DFT results

PtCu2Al (space group F-43m, no. 216)
functional: r2SCAN
density of electronic states g(E) within roughly 0.2 eV on either side of the Fermi level: 0.304 states/eV per atom
average v_F: 10.60 10⁵ m/s

Ag5Cu4 (space group Fmmm, no. 69), (010)-oriented surface, 6.1 Å slab
functional: HSE06
remark: doubtful
density of electronic states g(E) within roughly 0.2 eV on either side of the Fermi level: 0.328 states/eV per atom

ZrRhGe (space group Pnma, no. 62), (010)-oriented surface, 8.0 Å slab
functional: PBEsol
density of electronic states g(E) within roughly 0.2 eV on either side of the Fermi level: 0.745 states/eV per atom

Ti4CuBi2 (space group I4/mcm, no. 140), (100)-oriented surface, 10.5 Å slab
functional: PBEsol
density of electronic states g(E) within roughly 0.2 eV on either side of the Fermi level: 1.324 states/eV per atom

Au2Sn3 (space group P63/mmc, no. 194), (0001)-oriented surface, 13.1 Å slab
functional: SG4
remark: doubtful
density of electronic states g(E) within roughly 0.2 eV on either side of the Fermi level: 0.530 states/eV per atom

LaAg3Al (space group I4mm, no. 107), (100)-oriented surface, 8.6 Å slab
functional: HSEsol
remark: doubtful
density of electronic states g(E) within roughly 0.2 eV on either side of the Fermi level: 0.448 states/eV per atom

Hf2Ni3Cu4 (space group C2/m), (001) surface, 6.0 Å film
functional: vdW-DF-C09
density of electronic states g(E) within roughly 0.2 eV on either side of the Fermi level: 0.767 states/eV per atom

La2AgSi (space group P21/m, no. 11), (010)-oriented surface, 4.4 Å slab
functional: PBEsol
density of electronic states g(E) within roughly 0.2 eV on either side of the Fermi level: 0.818 states/eV per atom